Within LAK on r2SCAN geometries, an O atom (bonded to 3 Ga; 3.49 Å from the defect) at interstitial H (charge -1; as H on metal; nearest metals Ga at 1.5 Å, Ga at 2.6 Å, Ga at 3.4 Å, Ga at 3.4 Å and Ga at 3.5 Å) in glassy Ga2O3 (remark: such values missed their lab check; a learned potential made the glass; usually not the lowest form at this charge) is found to have a C_Q (e²qQ/h) of ¹⁷O of 5.14 MHz.